Computed values

V_O + H near the interface of amorphous Al2O3 on beta-Ga2O3(-201), interface 1, 3.3 Å deep in β-Ga2O3 | HISS (remark: one site in one model; a metastable level in HSE06; the passivant doesn't stay bonded at the defect; the same calculation in HSE06 missed its lab check) | transition level above valence band of β-Ga2O3 (+3/+2) 3.72 eV | transition level above valence band of β-Ga2O3 (+2/+1) 1.78 eV